Calculated properties

InP (F-43m) with F on 3.12% of the P sites (6.1×10²⁰ cm⁻³), periodic array of neutral dopants, at the undoped r2SCAN+rVV10 lattice, site symmetry mm2, no spin-orbit coupling; TASK on r²SCAN geometries (remark: not checked against measurements; another form is close in energy, and other methods may prefer it); shift on doping of the lowest level into which the valence band edge splits: -0.103 eV; spectral weight of the lowest level into which the valence band edge splits: 58 %; shift on doping of the second-lowest level into which the valence band edge splits: 0.031 eV; spectral weight of the second-lowest level into which the valence band edge splits: 29 %
GaSb (space group F-43m) doped with 5.5×10²⁰ cm⁻³ Y occupying 3.12% of the Ga sublattice, periodic array of neutral dopants, undoped r2SCAN+rVV10 lattice, site symmetry 3m, no SOC; LAK on r²SCAN geometries (remark: not checked against measurements; another form is close in energy, and other methods may prefer it); shift on doping of the lowest level into which the valence band edge splits: 0.053 eV; spectral weight of the lowest level into which the valence band edge splits: 47 %; shift on doping of the second-lowest level into which the valence band edge splits: 0.129 eV; spectral weight of the second-lowest level into which the valence band edge splits: 41 %
GaP (space group F-43m) doped with 7.7×10²⁰ cm⁻³ Si occupying 3.12% of the P sublattice, periodic neutral impurities, r2SCAN lattice of the undoped host, spin-orbit coupling neglected; r2SCAN (remark: not checked against measurements); shift on doping of the lowest level into which the valence band edge splits: -0.648 eV; spectral weight of the lowest level into which the valence band edge splits: 9 %; shift on doping of the second-lowest level into which the valence band edge splits: 0.162 eV; spectral weight of the second-lowest level into which the valence band edge splits: 90 %
crystalline germanium (Fd-3m) with 6.8×10²⁰ cm⁻³ of cadmium impurities occupying 1.56% of the lattice sites, neutral dopants in a periodic supercell, undoped r2SCAN lattice parameters, without SOC, CBM taken at L; TASK on r²SCAN geometries (remark: not checked against measurements); shift on doping of the lowest level into which the valence band edge splits: -0.719 eV; spectral weight of the lowest level into which the valence band edge splits: 18 %; shift on doping of the second-lowest level into which the valence band edge splits: 0.304 eV; spectral weight of the second-lowest level into which the valence band edge splits: 80 %
InAs (F-43m) with Cl on 6.25% of the As sites (1.1×10²¹ cm⁻³), periodic array of neutral dopants, at the undoped r2SCAN+rVV10 lattice, site symmetry mm2, no spin-orbit coupling; LAK on r²SCAN geometries (remark: not checked against measurements; the host is distorted throughout the cell); shift on doping of the lowest level into which the valence band edge splits: -0.200 eV; spectral weight of the lowest level into which the valence band edge splits: 51 %; shift on doping of the second-lowest level into which the valence band edge splits: 0.053 eV; spectral weight of the second-lowest level into which the valence band edge splits: 27 %
Cd-doped AlSb (F-43m, 6.25% of Al sites substituted, 1.1×10²¹ cm⁻³), ordered neutral dopants, r2SCAN+rVV10 lattice parameters of the pristine host, spin-orbit coupling neglected; HSE06 on r²SCAN geometries (remark: not checked against measurements); shift on doping of the lowest level into which the valence band edge splits: -0.704 eV; spectral weight of the lowest level into which the valence band edge splits: 7 %; shift on doping of the second-lowest level into which the valence band edge splits: 0.168 eV; spectral weight of the second-lowest level into which the valence band edge splits: 91 %
HfS2 (P-3m1) with P on 2.08% of the S sites (6.2×10²⁰ cm⁻³), layered crystal in bulk form, neutral dopant superlattice, r2SCAN+rVV10 cell parameters of the undoped host, SOC excluded; HSE06 on r²SCAN+rVV10 geometries (remark: not checked against measurements; the valence band edge is ill-defined); shift on doping of the lowest level into which the valence band edge splits (minority spin): -0.254 eV; spectral weight of the lowest level into which the valence band edge splits (minority spin): 18 %; shift on doping of the second-lowest level into which the valence band edge splits (minority spin): -0.038 eV; spectral weight of the second-lowest level into which the valence band edge splits (minority spin): 61 %; shift on doping of the third-lowest level into which the valence band edge splits (minority spin): 0.986 eV; spectral weight of the third-lowest level into which the valence band edge splits (minority spin): 19 %
Si:Zn (Fd-3m, 3.12 at.% substitutional, N_Zn = 1.5×10²¹ cm⁻³), periodic neutral impurities, r2SCAN lattice of the undoped host, spin-orbit coupling neglected; TASK on r²SCAN geometries (remark: not checked against measurements); shift on doping of the lowest level into which the valence band edge splits: -0.799 eV; spectral weight of the lowest level into which the valence band edge splits: 19 %; shift on doping of the second-lowest level into which the valence band edge splits: 0.489 eV; spectral weight of the second-lowest level into which the valence band edge splits: 78 %